Computed values

When HfO2 (phase not stated) is measured, the electron affinity is 2.5 eV. At the revPBE level, a (100)-oriented surface of hafnium oxide [P42/nmc] (3.6-Å-thick slab) shows a conduction band minimum below the vacuum level of 1.98 eV.
At the rev-vdW-DF2 level, a 2D form of Cr2SOBr2 (remark: doubtful: it includes the strain energy of another functional's geometry) shows an alloy formation energy referenced to the corresponding CrSBr and CrOBr sheets of 181.0 meV atom⁻¹.
At the DFT (LDA) level, Br substituting for Se (site 1 of 3) in Pt2SSe3 [P3m1] (1 in 12) shows an average DOS within approximately ±0.4 eV of the Fermi level of 0.298 states/eV per atom.
At the DFT-r2SCAN level, the point defect C(N) (site 3 of 4) in ScIn3N4 [Pm] (doped with 25% carbon) (remark: doubtful: the cells may be in different spin or electronic states, so their differences needn't come from the stated change) shows an average distance from the dopant site to its 4 nearest neighbors of 2.208 Å.
At the DFT (LDA) level, HfMoN2 [P-6m2] shows an average DOS within approximately ±0.4 eV of the Fermi level of 0.303 states/eV per atom.
At the DFT-PBE level, the (11-20) surface of LiAlS2 [P3m1] (7.5 Å film) shows an IP of 6.30 eV.
At the DFT-r2SCAN level, ZnCd3O4 [P-43m] (remark: doubtful: it includes the strain energy of another functional's geometry) shows an enthalpy of mixing ΔH_mix from the F-43m end members ZnO and CdO of 13.29 meV atom⁻¹.
At the DFT-PBEsol level, a (010)-oriented surface of TaNbAsP [Imm2] (6.9-Å-thick slab) shows an average DOS within approximately ±0.2 eV of the Fermi level of 0.542 states/eV per atom.
At the DFT-PBE level, MgHf2O5 [Cmcm] shows a volume per atom of 13.4 Å^3/atom.
According to HSE06@PBE, the (100) surface of Ta2O5 [Pmmn] (3.8 Å film) has an IP of 7.93 eV.
According to MACE-MPA-0 (machine-learned potential), MgZnO2 [Cmmm] has an enthalpy of mixing ΔH_mix from the P42/mnm end members ZnO and MgO of -2.062 meV atom⁻¹.
According to SevenNet-l3i5 (machine-learned potential), the point defect Ag(Pd) in pyrite palladium diselenide (1-in-8 replacement) has a substitutional energy of 0.53 eV.
At the DFT-PBEsol level, W2Co3Mo3 [C2] (remark: doubtful: the cell and its end members may not have kept one structure) shows an enthalpy of mixing ΔH_mix from the P2/m end members WMo3 and WCo3 of 169.7 meV atom⁻¹.
Experiment gives Fe0.60Ni0.40 (alloy, Fm-3m) a shear modulus of 72 GPa (paramagnetic-state modulus). At the EAM (force field) level, Fe3Ni2 [R-3m] shows a polycrystalline shear modulus in the Voigt-Reuss-Hill approximation of 51.73 GPa, an E_Hill of 139.0 GPa, an elastic stiffness constant C11 of 260.4 GPa, an elastic stiffness constant C12 of 107.6 GPa, an elastic stiffness constant C13 of 75.71 GPa and an elastic stiffness constant C33 of 292.0 GPa.
According to DFT-PBE, the (100) surface of NbVAsP [Imm2] (10.0 Å film) has an E_surf of 2.30 J/m^2.
At the DFT-HSE06 level, the (11-20) surface of GaAl2As2Sb [P3m1] (8.3 Å film) shows a computed direct band gap of 1.849 eV.
At the DFT-PBEsol level, Se substituting for Sb (next to 3 Ga and 1 In) in InGaSb2 [P3m1] (12.5% Se) shows a lattice parameter a of 4.469 Å, a lattice parameter c of 7.254 Å, an average distance from the dopant site to its 4 nearest neighbors of 2.687 Å and a ΔV_atom/V_atom of -0.691 %.
At the DFT-PBEsol level, a thin (110)-oriented layer of aluminum (about 10 Å thick, with copper in place of the outermost aluminum) shows a computed bandgap of 0.00 eV.
According to HSE06@PBE, a (100)-oriented surface of CsLiTeO4 [I-4] (9.1-Å-thick slab) has an IP of 8.13 eV.
At the DFT (LDA) level, a 2D form of HfPt2Se6 [C2/m] (1L) (remark: doubtful: it includes the strain energy of another functional's geometry) shows a ΔH_f of -0.59 eV/atom.
According to DFT-r2SCAN, Fe2CoPt2MnNi2 [C2/m] (remark: doubtful: it includes the strain energy of another functional's geometry) has an enthalpy of mixing ΔH_mix from the C2/m end members Fe2CoPt2Ni3 and Fe2CoPt2Mn3 of -44.28 meV atom⁻¹.
At the DFT-PBE level, MnCu5 [P2/m] shows a lattice parameter a of 4.487 Å, a cell length b of 2.612 Å, a lattice parameter c of 6.358 Å, a density ρ of 8.304 g cm⁻³, an avg. NN distance r_NN of 2.580 Å and a β (conventional cell) of 90.44 degrees.
According to DFT-PBE, a (11-20)-oriented surface of NaLaOSe [R3m] (16.0-Å-thick slab) has a conduction band minimum below the vacuum level of 2.26 eV.
At the PET-MAD-S 1.6 (machine-learned potential) level, a (11-20)-oriented surface of magnesium silicon nitride [R-3m] (4.2-Å-thick slab) shows an E_surf of 2.88 J/m^2.